[PBE] NiSi2 [Fm-3m]: electronic DOS in a window of about ±0.2 eV centered on the Fermi energy = 0.295 states/eV per atom, average band velocity magnitude at E_F = 6.611 10⁵ m/s